Simulation summary

## HfZrO$_4$ (Cmmm, #65), $\mathrm{W_{Zr}}$ defect
HSE results
shortest W–O bond length, q = +2: 1.91 Å
W dopant offset from the lattice site at q = +2: 0.01 Å
shortest W–O bond length, q = +1: 1.93 Å
W dopant offset from the lattice site at q = +1: 0.00 Å
shortest W–O bond length, q = 0: 2.03 Å
W dopant offset from the lattice site at q = 0: 0.00 Å

## sinoite (Si$_2$ON$_2$), $\mathrm{W_{i}}$ defect
HSE results
shortest W–O bond length, q = +3: 2.13 Å
shortest W–O bond length, q = +2: 2.19 Å
shortest W–N bond length, q = +1: 2.19 Å
shortest W–N bond length, q = 0: 2.19 Å
shortest W–N bond length, q = -1: 2.20 Å
shortest W–N bond length, q = -2: 2.17 Å

## tetragonal perovskite PbTiO$_3$, $\mathrm{W_{i}}$ defect
HSE results
remark: this charge state isn't settled
shortest W–O bond length, q = 0: 2.05 Å

## alpha-Al2O3 (R-3c), interstitial W
r²SCAN results
shortest W–O bond length, q = +6: 1.79 Å
shortest W–O bond length, q = +2: 2.08 Å
shortest W–O bond length, q = +1: 2.13 Å
shortest W–O bond length, q = 0: 2.19 Å
shortest W–O bond length, q = -2: 2.18 Å

## ferroelectric LiTaO$_3$, $\mathrm{W_{Ta}}$ defect
HSE results
remark: this charge state isn't settled
shortest W–O bond length, q = -2: 2.04 Å
W dopant offset from the lattice site at q = -2: 0.10 Å
shortest W–O bond length, q = -3: 2.04 Å
W dopant offset from the lattice site at q = -3: 0.10 Å

## alpha-quartz GeO$_2$ (P3$_1$21, #152), $\mathrm{W_{i}}$ defect
DD-RSH-CAM results
remark: the guest may have taken a host atom's site; this charge state isn't settled
shortest W–O bond length, q = +6: 1.72 Å
shortest W–O bond length, q = +3: 1.78 Å